When Fe diffusing interstitially in AlN (aluminium nitride) (net charge 0, unpaired electrons: 2) is calculated with r2SCAN (remark: 2 of the search's elastic bands or relaxations gave no result, which could hide a lower path), the E_mig within the (0 0 1) plane is 1.08 eV and the 3D migration energy E_m (upper bound) is 2.14 eV. We ran HSE06 on H diffusing interstitially in CdTe (cadmium(II) telluride) (singly positive) (remark: this method missed its lab check) and found that its 3D migration barrier is 0.63 eV. When Na migration by the interstitial mechanism in InGaZnO4 (ordered crystalline, charge +1) is calculated with HSE06 (remark: this method missed its lab check), the migration energy E_m parallel to [0 1 0] is 0.73 eV. We ran r2SCAN on Ta diffusing interstitially in θ-aluminium oxide (doubly positive, unpaired electrons: 1) and found that its E_mig along [0 0 1] is 1.66 eV and its 3D migration energy E_m (upper bound) is 2.65 eV. When As diffusing interstitially in wurtzite beryllium monoxide (singly negative) is calculated with r2SCAN, the 3D migration barrier is 1.01 eV. When H diffusing interstitially in 3C-carborundum (singly positive) is calculated with r2SCAN (remark: this method missed its lab check), the 3D migration barrier is 0.55 eV. When Sn migration by the vacancy mechanism in ZnTe in F-43m (zinc-blende, on Zn's site, paired with a vacancy of Zn, charge 0) is calculated with r2SCAN, the 3D migration barrier is 1.42 eV and the max. E_TS over solute jumps is 1.29 eV. When Fe diffusing interstitially in MgO (magnesium monoxide) (doubly positive, unpaired electrons: 4) is calculated with HSE06, the 3D migration barrier is 0.24 eV. We ran HSE06 on Y-vacancy-assisted migration of Y-site Fe in rhombohedral yttrium oxide fluoride (triply negative, unpaired electrons: 5) and found that its E_mig within the (0 0 1) plane is 3.07 eV and its max. E_TS over solute jumps is 2.50 eV. We ran HSE06 on a learned potential's paths on Na migration by the interstitial mechanism in Na2Cu(NO3)4 in P21/c (charge: 1, path: the easiest) and found that its migration barrier is 0.56 eV. We ran HSE06 on Si migration by the interstitial mechanism in GaSb (zinc-blende, charge +2) and found that its 3D migration barrier is 1.47 eV. When O vacancy hopping in rock-salt strontium monoxide (doubly positive) is calculated with HSE06 (remark: not checked against measurements), the E_m (shortest jump, 3.65 Å) is 1.53 eV. We ran CCSD(T) embedded in RPA+ on Al diffusing interstitially in zinc-blende boron monoarsenide (singly positive) (remark: In r2SCAN a form with the displaced host atom further from the guest, or the host further rearranged, lies up to 0.7 eV below the lowest compact form; The region's orbitals weren't clearly set apart from the rest in both structures, so the two regions may not be alike; this method missed its lab check) and found that its 3D migration barrier is 0.86 eV. When Si diffusing interstitially in GaAs (gallium monoarsenide) (net charge 0) is calculated with HSE06, the 3D migration barrier is 0.75 eV. We ran r2SCAN on H diffusing interstitially in ZnO (zinc monoxide) (singly positive) (remark: this method missed its lab check) and found that its 3D migration barrier is 0.71 eV. We ran r2SCAN on Cl diffusing interstitially in tetragonal strontium titanium oxide (singly negative) and found that its 3D migration barrier is 1.63 eV. When As diffusing interstitially in diamond-cubic carbon (singly positive, unpaired electrons: 2) is calculated with r2SCAN (remark: If the spin changes on the way, to 0 unpaired electrons, the barrier in r2SCAN could be as low as 7.98 eV; If the spin changes on the way, to 0 unpaired electrons, the barrier in HSE06 could be as low as 7.86 eV), the 3D migration barrier is 8.35 eV. We ran r²SCAN on a learned potential's paths on Ga diffusing interstitially in hexagonal Ga2Tb in P6/mmm, no. 191 (path: the easiest) and found that its migration barrier is 0.41 eV. When Zn vacancy hopping in orthorhombic ZnGa2O4 (zinc gallium oxide) in Imma, no. 74 (ion charge: 2, path: the easiest) is calculated with HSE06 on a learned potential's paths, the migration barrier is 0.45 eV. We ran RPA+ on HSE06's orbitals on Mn diffusing interstitially in InP (indium monophosphide) (doubly positive, unpaired electrons: 5) and found that its 3D migration barrier is 0.86 eV. When O-vacancy-assisted migration of O-site N in monoclinic zirconium oxide (singly negative) is calculated with HSE06, the E_mig along [0 1 0] is 2.93 eV and the max. E_TS over solute jumps is 2.83 eV. When Cu migration by the interstitial mechanism in Si2N2O (orthorhombic, charge 0, unpaired electrons: 1) is calculated with RPA+ on HSE06's orbitals (remark: The program warned of lost_moment; this method missed its lab check), the migration energy E_m parallel to [0 0 1] is 0.27 eV. When P-vacancy-assisted migration of P-site Se in GaP (gallium monophosphide) (doubly negative) is calculated with r2SCAN, the 3D migration barrier is 3.08 eV and the max. E_TS over solute jumps is 2.71 eV. When vanadium diffusing interstitially in AlAs (aluminium arsenide) (doubly positive, unpaired electrons: 3) is calculated with RPA+ on HSE06's orbitals, the 3D migration barrier is 1.80 eV.